crystal & symmetry & case & theory & WF [eV] \\
\hline
Co7Ge4 & P-6m2, no. 187 & (10-11)-oriented surface, terminated by Co over Ge and 2 Co & DFT (r2SCAN) & 4.6 \\